Simulation summary

compound  system  functional  remark  result
Al on Ga's site near the interface of amorphous SiO2 on β-Ga2O3(-201)  distance into β-Ga$_2$O$_3$ from interface 1: 2.5 Å  TASK  one site in one model; one charge is only metastable; includes a wider rearrangement of the stack; involves a charge at which the stack's own anions bond to each other; the same calculation in HSE06 missed its lab check  transition level above valence band of β-Ga2O3 (+2/0) -0.06 eV
(V_O + N) near the interface of β-Ga$_2$O$_3$(-201) with overlying amorphous Al$_2$O$_3$  0.7 Å into the a-Al$_2$O$_3$ from interface 2  TASK  one site in one model; a metastable level in HSE06; the glass itself may hold the carrier; the defect moves or rebonds away from this site; includes a wider rearrangement of the stack; the same calculation in HSE06 missed its lab check  transition level above valence band of β-Ga2O3 (+3/+2) 0.96 eV